DFT results

ωB97X-D3(BJ) gives the transition state of the gas-phase protolysis MoH2(EtCp)2 + CH3OH → MoH2(CH3O)(EtCp) + EtCpH (singlet path; EtCpH: 1-ethylcyclopentadiene) a bond-breaking Mo···C distance of 2.16 Å, a MBO of the breaking Mo–C bond of 1.96, a bond-breaking H···O distance of 1.25 Å, a MBO of the breaking H–O bond of 0.38, a Mo···O separation in the nascent bond of 2.11 Å and a Mo–O Mayer bond order (forming bond) of 0.48.

ωB97X-D3(BJ) predicts that the transition state of the gas-phase protolysis Mo(CH2CHCH2)Cp(CO)2 + (CH3)2NNH2 → Mo(CH3N(CH3)NH)Cp(CO)2 + CH3CHCH2 (singlet path) has a bond-breaking Mo···C distance of 2.50 Å, a MBO of the breaking Mo–C bond of 0.83, a bond-breaking H···N distance of 1.38 Å, a MBO of the breaking H–N bond of 0.31, a Mo···N separation in the nascent bond of 2.18 Å and a Mo–N Mayer bond order (forming bond) of 0.63.

ωB97X-D3(BJ) gives the gas-phase ligand exchange Mo((CH3)3CN)2Cl2 + Al(CH3)3 → Mo((CH3)3CN)2(CH3)Cl + Al(CH3)2Cl a Mo–C internuclear separation for the new bond in the first-listed product of 2.11 Å, a first-product Mayer bond order for the newly created Mo–C bond of 1.12, a Hirshfeld charge of Mo in the first product of 0.70 e, a d(Al–Cl) of the new bond in the second product of 2.11 Å, a Mayer bond order between the newly bonded Al and Cl atoms in the second product of 1.14 and a charge on the aluminum centre in the second product by Hirshfeld partitioning of 0.58 e.